PBEsol ΔSCF on r2SCAN+rVV10 geometries predicts that a surface O atom (bonded to 3 Zr, and to Hf of the adsorbate; 0.2 Å below the adsorbate-free surface's top heavy atom) beside the adsorbed product of the step HfCl4 → HfCl3* + Cl* on bare, unpassivated (-111) surface of the monoclinic polymorph of ZrO2 (0.75 nm⁻² coverage) (remark: its lab check passed, but had no case like this; the product may have lower forms) has an O 1s core-electron binding energy (CEBE) from the adsorbate-free substrate's vacuum level on a scale anchored to one measured line of 535.87 eV and an O 1s binding energy shift relative to the substrate peak of 0.53 eV.
HSE06 on r2SCAN geometries predicts that an O atom (neighbours Ga at 1.83 Å (which has 3 O), Ga at 1.85 Å (4 O), Zn at 1.92 Å (4 O); 2.79 Å from the defect) at an O vacancy (charge +1; the missing O was bonded to 1 Ga and 3 Zn; nearest metals Ga at 1.6 Å, Zn at 2.0 Å, Zn at 2.2 Å, Zn at 2.3 Å and Zn at 3.2 Å) in amorphous oxide of Ga and Zn in the atomic ratio 1:2 (remark: not checked against measurements; a learned potential made the glass; this form is never the stable one in HSE06) has a contact hyperfine parameter for O-17 of -64.4 MHz, a smallest-magnitude ¹⁷O A-tensor principal component of -56.1 MHz, an intermediate-magnitude ¹⁷O A-tensor principal component of -56.7 MHz and a principal ¹⁷O hyperfine coupling constant of largest magnitude of -80.4 MHz.
rev-vdW-DF2 gives adsorbed SiH3SiH2 on Si-terminated CoSi2(111) (remark: this method missed its lab check; a bond is so stretched that an adsorbate may be little more than its pieces) a formation energy referenced to gas-phase SiH4 and H2 of -1.31 eV.
DFT-r2SCAN predicts that the polar Pca2₁ phase of Hf0.5Zr0.5O2 with 6.25 cat.% Y and F on 3.12% of anion sites (zero stress, single Hf15Zr15Y2O62F2 SQS cell, homogeneous polarization switching with polar and spacer layers interchanged) (remark: the same calculation in r2SCAN+rVV10 missed its lab check; real films switch at far lower fields) has an intrinsic coercive field from max. dE/dP along the path, forward switching of 13.1 MV/cm and an intrinsic coercive field from the maximum slope of the switching path, backward of 8.4 MV/cm.
ωB97M-V//PBE0-D3(BJ) predicts that the gas-phase reaction Sb(SiMe3)Cl2 → SbCl2 + SiMe3 has a bond dissociation enthalpy (BDE) at 298 K of 250.0 kJ mol⁻¹, a reaction Gibbs energy, Δ_rG, at T = 298 K and p = 1 bar of 198 kJ mol⁻¹, a reaction Gibbs energy, Δ_rG, at T = 500 K and p = 1 bar of 160 kJ mol⁻¹ and a reaction Gibbs energy, Δ_rG, at T = 700 K and p = 1 bar of 124 kJ mol⁻¹.
r2SCAN ΔSCF on HSE06 geometries predicts that an In atom (bonded to 5 O at 2.06 to 2.25 Å; 2.7 Å from the defect's centre; 0.3 Å into the amorphous InGaZnO4 from the interface) at an O vacancy with added H (charge +3; 0.4 Å into the amorphous InGaZnO4 from the interface) in a stack of a-SiO2/a-InGaZnO4 stack (model 2) (remark: atoms' shifts narrowly missed their lab check; one small model of the interface; includes a wider rearrangement of the stack; atoms move off their sites; the passivant doesn't stay bonded at the defect; a final state kept from drawing electrons into an empty level) has an indium 3d binding energy minus its average over the interior of the amorphous InGaZnO4 lacking the defect of 1.55 eV.
RPBE predicts that the FeB-type TiSi 93° (-1 -1 0)/(1 4 -3) asymmetric GB (remark: not checked against measurements; a lower structure may exist) has a grain boundary formation energy of 1.35 J/m^2.
DFT-r2SCAN predicts that a F_{O} center in bixbyite In2O3 [Ia-3, no. 206] (charge +1, atom: O with 4 In at 2.17 to 2.24 Å and 1 F at 2.76 Å, 2.8 Å from the defect) has an O Bader charge q (ground state) of -1.27 e and a shift in the QTAIM atomic charge of O from its value in the defect-free crystal of 0.02 e.
r2SCAN-D4/SMD//B3LYP-D4 with no outer waters predicts that the aqueous conversion of [Ru(NH3)(OH)4(H2O)] (octahedral, triplet) to [Ru(NH3)(OH)4(H2O)] (octahedral, singlet) (remark: not checked against measurements) has a change in standard Gibbs free energy at 25 °C of 30.6 kJ mol⁻¹.
ωB97M-V//ωB97X-D3(BJ) predicts that the gas-phase dissociative ionization e⁻ + MoH(CO)2 → MoH(CO)⁺ + CO + 2 e⁻ (remark: not checked against measurements) has a thermochemical threshold at 0 K of 8.50 eV.
ωB97M-V//r2SCAN+rVV10 gives the reaction Al(CH3)2* + F* → Al vacancy + AlF(CH3)2(g) at a top Al atom (originally bonded to 3 F and 3 O) on F-terminated α-Al2O3(0001) (10.2 F/nm²) (reconstructed surface, 1.37 nm² cell) (remark: not checked against measurements; a state may be metastable; the starting site has a lower form; the surface has many rebuilt forms, and lower ones may exist) an etch product desorption energy of 3.29 eV.
HSE06 ΔSCF on r2SCAN geometries predicts that F on O's site in Si2N2O [Cmc21] (charge -1, atom: F with 1 Si at 1.77 Å, part of the defect) (remark: such values missed their lab check, which had only other elements) has a ΔE_B(F 1s) relative to F_O (q = +1) of -5.89 eV.
LAK on r2SCAN geometries predicts that an O atom (neighbours Ga at 1.88 Å (which has 4 O), In at 2.13 Å (5 O), In at 2.20 Å (5 O), In at 2.59 Å (4 O); 2.74 Å from the defect) at an O vacancy (charge 0; the missing O was bonded to 2 In and 1 Zn; nearest metals In at 2.0 Å, Zn at 2.1 Å, In at 2.6 Å, In at 2.7 Å and Ga at 3.4 Å) in amorphous In-Ga-Zn oxide (In:Ga:Zn = 3:1:1) (remark: such values missed their lab check; a learned potential made the glass; it may ionize in a larger cell) has a ¹⁷O quadrupolar coupling constant C_Q of 2.57 MHz and an electric field gradient asymmetry parameter of 0.37.
DFT-r2SCAN gives the jump of one matrix silicon atom into an adjacent vacant silicon site in HfSi2 [Cmcm, no. 63] (Si(4c) → Si(4c), d = 3.4 Å, jump vector (0, -0.2, -0.5) in units of a, b, c, shortest Si-Si distance 2.58 Å at the initial site and 2.39 Å at the final site, Si being the nearest neighbor at both) (remark: not checked against measurements) a forward hop barrier of 1.86 eV and a reverse migration barrier of 1.17 eV.
DFT-r2SCAN gives the (21-31) twinning boundary in the AlB2-type phase of TiB2 a smallest distance between two B atoms of 1.72 Å, a smallest distance between an boron atom and any titanium atom of 2.24 Å and a smallest distance between two Ti atoms of 2.50 Å.
HSE06 on r2SCAN geometries predicts that a Zn atom (bonded to 5 O at 1.91 to 2.27 Å) in amorphous indium gallium zinc oxide with an atomic ratio of In:Ga:Zn = 1:3:6 (no defects, quench #1) (remark: such values missed their lab check; a learned potential made the glass) has a C_Q(⁶⁷Zn) of 23.2 MHz.